InGaZnO4 in the amorphous state, O atom (bonded to 1 In, 1 Ga and 1 Zn; 2.80 Å from the defect) at an O vacancy holding two H (charge 0; as two H on metals; the missing O was bonded to 3 In and 1 Ga; nearest metals Ga at 1.7 Å, In at 2.1 Å, In at 2.3 Å, In at 2.6 Å and Zn at 3.4 Å) by r2SCAN meta-GGA (remark: not checked against measurements; a learned potential made the glass; with the core hole its sign may differ) → initial-state O 1s binding-energy shift (relative to its element's mean in the defect-free film) -0.22 eV, initial-state O 1s binding-energy shift (relative to the same atom without the defect) 0.12 eV
amorphous mixed oxide of indium, gallium and zinc in the atomic proportions 3:1:1, O atom (bonded to 2 In, 1 Ga and 1 Zn; 3.92 Å from the defect) at interstitial H (charge -1; as H on metal; nearest metals In at 1.9 Å, In at 2.1 Å, In at 2.9 Å, In at 3.2 Å and In at 3.7 Å) by r2SCAN meta-GGA (remark: not checked against measurements; a learned potential made the glass; usually not the lowest form at this charge; includes a lasting rearrangement of the glass; without the cell's charged background, about 0.2 eV higher per unit of positive charge; with the core hole its sign may differ) → initial-state O 1s binding-energy shift (relative to its element's mean in the defect-free film) -0.15 eV, initial-state O 1s binding-energy shift (relative to the same atom without the defect) -0.09 eV
a-GaZnO (Ga:Zn = 2:1), O atom (bonded to 2 Ga; 2.81 Å from the defect) at an O vacancy (charge 0; the missing O was bonded to 3 Ga; nearest metals Ga at 1.6 Å, Ga at 1.7 Å, Ga at 2.4 Å, Ga at 2.8 Å and Zn at 3.1 Å) by r2SCAN meta-GGA (remark: not checked against measurements; a learned potential made the glass; includes a lasting rearrangement of the glass; with the core hole its sign may differ) → initial-state O 1s binding-energy shift (relative to its element's mean in the defect-free film) -0.40 eV, initial-state O 1s binding-energy shift (relative to the same atom without the defect) -0.14 eV
amorphous mixed oxide of indium, gallium and zinc in the atomic proportions 4:1:1, O atom (bonded to 3 In and 1 Ga; 2.57 Å from the defect) at an O vacancy holding two H (charge 0; as two H on metals; the missing O was bonded to 4 In; nearest metals In at 2.2 Å, In at 2.2 Å, In at 2.2 Å, In at 2.3 Å and In at 3.7 Å) by r2SCAN meta-GGA (remark: not checked against measurements; a learned potential made the glass; includes a lasting rearrangement of the glass; with the core hole its sign may differ) → initial-state O 1s binding-energy shift (relative to its element's mean in the defect-free film) 0.40 eV, initial-state O 1s binding-energy shift (relative to the same atom without the defect) 0.23 eV
a-InZnO (In:Zn = 5:1), O atom (bonded to 3 In; 3.99 Å from the defect) at an O vacancy holding two H (charge 0; as two H on metals; the missing O was bonded to 3 In; nearest metals In at 2.0 Å, In at 2.1 Å, In at 2.3 Å, In at 2.8 Å and In at 3.3 Å) by r2SCAN meta-GGA (remark: not checked against measurements; a learned potential made the glass; with the core hole its sign may differ) → initial-state O 1s binding-energy shift (relative to its element's mean in the defect-free film) 0.00 eV, initial-state O 1s binding-energy shift (relative to the same atom without the defect) 0.01 eV
amorphous In-Ga-Zn oxide (In:Ga:Zn = 4:2:3), O atom (bonded to 1 In and 3 Zn; 2.96 Å from the defect) at an O vacancy holding one H (charge +1; as H on metal; the missing O was bonded to 1 In, 1 Ga and 2 Zn; nearest metals Ga at 1.7 Å, Zn at 2.1 Å, In at 2.5 Å, Zn at 2.8 Å and Zn at 3.5 Å) by r2SCAN meta-GGA (remark: not checked against measurements; a learned potential made the glass; without the cell's charged background, about 0.2 eV higher per unit of positive charge; with the core hole its sign may differ) → initial-state O 1s binding-energy shift (relative to its element's mean in the defect-free film) -0.13 eV, initial-state O 1s binding-energy shift (relative to the same atom without the defect) 0.28 eV
amorphous mixed oxide of indium, gallium and zinc in the atomic proportions 5:1:3, O atom (bonded to 3 In; 2.69 Å from the defect) at an O vacancy (charge +2; the missing O was bonded to 4 In; nearest metals In at 2.1 Å, In at 2.4 Å, In at 2.5 Å, In at 2.6 Å and Zn at 3.7 Å) by r2SCAN meta-GGA (remark: not checked against measurements; a learned potential made the glass; without the cell's charged background, about 0.2 eV higher per unit of positive charge; with the core hole its sign may differ) → initial-state O 1s binding-energy shift (relative to its element's mean in the defect-free film) 0.06 eV, initial-state O 1s binding-energy shift (relative to the same atom without the defect) 0.65 eV
amorphous mixed oxide of indium, gallium and zinc in the atomic proportions 3:1:2, O atom (bonded to 3 In and 1 Zn; 2.59 Å from the defect) at an O vacancy (charge 0; the missing O was bonded to 3 In; nearest metals In at 1.3 Å, In at 1.9 Å, In at 2.6 Å, In at 3.6 Å and Zn at 3.8 Å) by r2SCAN meta-GGA (remark: not checked against measurements; a learned potential made the glass; with the core hole its sign may differ) → initial-state O 1s binding-energy shift (relative to its element's mean in the defect-free film) 0.03 eV, initial-state O 1s binding-energy shift (relative to the same atom without the defect) 0.30 eV
Ga2O3 in the amorphous state, O atom (bonded to 3 Ga; 3.27 Å from the defect) (the higher in shift of 2 such) at interstitial H (charge +1; as a hydroxyl; nearest metals Ga at 2.4 Å, Ga at 2.5 Å, Ga at 2.6 Å, Ga at 2.7 Å and Ga at 3.2 Å) by r2SCAN meta-GGA (remark: not checked against measurements; a learned potential made the glass; without the cell's charged background, about 0.2 eV higher per unit of positive charge; with the core hole its sign may differ) → initial-state O 1s binding-energy shift (relative to its element's mean in the defect-free film) 0.10 eV, initial-state O 1s binding-energy shift (relative to the same atom without the defect) 0.27 eV
amorphous mixed oxide of indium, gallium and zinc in the atomic proportions 1:1:4, O atom (bonded to 4 Zn; 3.17 Å from the defect) at an O vacancy holding two H (charge +2; as one H on metal and a hydroxyl; the missing O was bonded to 4 Zn; nearest metals Zn at 2.0 Å, Zn at 2.3 Å, Zn at 2.3 Å, Zn at 2.3 Å and Zn at 3.5 Å) by r2SCAN meta-GGA (remark: not checked against measurements; a learned potential made the glass; without the cell's charged background, about 0.2 eV higher per unit of positive charge; with the core hole its sign may differ) → initial-state O 1s binding-energy shift (relative to its element's mean in the defect-free film) -0.02 eV, initial-state O 1s binding-energy shift (relative to the same atom without the defect) 0.06 eV
amorphous mixed oxide of indium, gallium and zinc in the atomic proportions 2:1:2, O atom (bonded to 1 In, 1 Ga and 1 Zn; 3.39 Å from the defect) at an O vacancy holding one H (charge +1; as H on metal; the missing O was bonded to 3 In; nearest metals In at 2.1 Å, In at 2.1 Å, In at 2.6 Å, In at 3.3 Å and Zn at 3.5 Å) by r2SCAN meta-GGA (remark: not checked against measurements; a learned potential made the glass; without the cell's charged background, about 0.2 eV higher per unit of positive charge; with the core hole its sign may differ) → initial-state O 1s binding-energy shift (relative to its element's mean in the defect-free film) 0.43 eV, initial-state O 1s binding-energy shift (relative to the same atom without the defect) 0.02 eV
amorphous mixed oxide of indium, gallium and zinc in the atomic proportions 1:2:1, O atom (bonded to 3 Ga; 2.93 Å from the defect) at an O vacancy (charge 0; the missing O was bonded to 1 In and 2 Ga; nearest metals Ga at 1.4 Å, In at 1.7 Å, Ga at 2.9 Å, Zn at 3.3 Å and Ga at 3.4 Å) by r2SCAN meta-GGA (remark: not checked against measurements; a learned potential made the glass; with the core hole its sign may differ) → initial-state O 1s binding-energy shift (relative to its element's mean in the defect-free film) -0.22 eV, initial-state O 1s binding-energy shift (relative to the same atom without the defect) -0.06 eV
In2O3 in the amorphous state, O atom (bonded to 3 In; 3.70 Å from the defect) at interstitial H (charge -1; as H on metal; nearest metals In at 1.8 Å, In at 2.0 Å, In at 3.1 Å, In at 3.4 Å and In at 3.4 Å) by r2SCAN meta-GGA (remark: not checked against measurements; a learned potential made the glass; usually not the lowest form at this charge; includes a lasting rearrangement of the glass; without the cell's charged background, about 0.2 eV higher per unit of positive charge; with the core hole its sign may differ) → initial-state O 1s binding-energy shift (relative to its element's mean in the defect-free film) -0.20 eV, initial-state O 1s binding-energy shift (relative to the same atom without the defect) -0.09 eV
amorphous mixed oxide of indium, gallium and zinc in the atomic proportions 1:1:2, O atom (bonded to 4 Zn; 3.09 Å from the defect) at an O vacancy holding one H (charge +1; as H on metal; the missing O was bonded to 2 In and 2 Zn; nearest metals In at 1.9 Å, Zn at 2.5 Å, In at 2.6 Å, Zn at 3.0 Å and Zn at 3.4 Å) by r2SCAN meta-GGA (remark: not checked against measurements; a learned potential made the glass; without the cell's charged background, about 0.2 eV higher per unit of positive charge; with the core hole its sign may differ) → initial-state O 1s binding-energy shift (relative to its element's mean in the defect-free film) 0.19 eV, initial-state O 1s binding-energy shift (relative to the same atom without the defect) 0.10 eV
SiO2 on Si(001) under 1.5% biaxial tension, model's only O atom bonded to one H and one Si in the amorphous SiO2 in a stack by PBEsol on HSE06 geometries (remark: atoms' shifts narrowly missed their lab check; one small model of the interface) → initial-state O 1s binding-energy shift (relative to the mean line inside the amorphous SiO2) -0.66 eV
amorphous mixed oxide of indium, gallium and zinc in the atomic proportions 5:1:6, O atom (bonded to 1 In, 1 Ga and 1 Zn; 3.14 Å from the defect) at an O vacancy (charge 0; the missing O was bonded to 2 In and 1 Ga; nearest metals Ga at 1.5 Å, In at 1.8 Å, Zn at 3.2 Å, In at 3.3 Å and Zn at 3.4 Å) by r2SCAN meta-GGA (remark: not checked against measurements; a learned potential made the glass; includes a lasting rearrangement of the glass; with the core hole its sign may differ) → initial-state O 1s binding-energy shift (relative to its element's mean in the defect-free film) 0.04 eV, initial-state O 1s binding-energy shift (relative to the same atom without the defect) -0.40 eV
amorphous In-Ga oxide (In:Ga = 2:1), O atom (bonded to 2 In and 2 Ga; 3.44 Å from the defect) at an O vacancy holding one H (charge -1; as H on metal; the missing O was bonded to 2 In and 1 Ga; nearest metals In at 1.4 Å, In at 1.9 Å, Ga at 2.2 Å, In at 3.4 Å and In at 3.4 Å) by r2SCAN meta-GGA (remark: not checked against measurements; a learned potential made the glass; metals trap two of the electrons, and in HSE06 such forms are almost never as stable as charge +1; without the cell's charged background, about 0.2 eV higher per unit of positive charge; with the core hole its sign may differ) → initial-state O 1s binding-energy shift (relative to its element's mean in the defect-free film) 0.26 eV, initial-state O 1s binding-energy shift (relative to the same atom without the defect) -0.07 eV
amorphous mixed oxide of indium, gallium and zinc in the atomic proportions 2:1:1, O atom (bonded to 2 In and 1 Zn; 3.14 Å from the defect) at an O vacancy (charge 0; the missing O was bonded to 2 Ga and 1 Zn; nearest metals Ga at 1.4 Å, Ga at 1.5 Å, Zn at 2.1 Å, Ga at 2.8 Å and Ga at 3.7 Å) by r2SCAN meta-GGA (remark: not checked against measurements; a learned potential made the glass; with the core hole its sign may differ) → initial-state O 1s binding-energy shift (relative to its element's mean in the defect-free film) -0.45 eV, initial-state O 1s binding-energy shift (relative to the same atom without the defect) -0.02 eV